Calculated properties

[HSE] zinc-blende SiGe [F-43m], Nb on Si's site, an ordered alloy, in its lowest form at each charge (remark: not checked against measurements): change in formation energy at a hydrostatic volume change of -1.5% (charge -1, Fermi level at the valence band top) = 94 meV, change in formation energy at a hydrostatic volume change of +1.5% (charge -1, Fermi level at the valence band top) = -92 meV, change in formation energy at -2% biaxial strain in the (001) plane in the most favourable orientation (charge -1, Fermi level at the valence band top) = 37 meV, change in formation energy at +2% biaxial strain in the (001) plane in the most favourable orientation (charge -1, Fermi level at the valence band top) = -350 meV, change in formation energy at -1% strain under uniaxial stress along [110] in the most favourable orientation (charge -1, Fermi level at the valence band top) = -36 meV, change in formation energy at +1% strain under uniaxial stress along [110] in the most favourable orientation (charge -1, Fermi level at the valence band top) = -83 meV
[PBEsol on rescaled r2SCAN geometries] Pd2Al3 [P-3m1], free-standing 3 nm thick (10-10) film, 25 atomic layers, both faces Al-terminated (remark: this method missed its lab check on elements' work functions): work function = 4.03 eV
[GGA-PBEsol] otherwise H-terminated Si(110), band of the Si-Cl stretch of Cl bonded to Si (2 modes per cell) at the reacting site after the step SiH2Cl2(g) → SiH2Cl* + Cl* (at two bonded surface atoms (bare Si and bare Ge)), 1.3 nm² cell (remark: the product may have lower forms): mean length of the stretching bonds = 2.077 Å
[r²SCAN] in-plane Nb diffusion at the Rh(111)/TiN(111) coincidence interface (Ti-terminated TiN), matched at 16:13 surface cells, rotated by 13.9°, TiN strained by -0.4% and -0.4% (remark: this method missed its lab check; an idealized interface; metastable, as the host can rebuild around the defect): energy of the pair of substitutional Nb and a vacancy on Rh sites above the most stable state of Nb there = 1.21 eV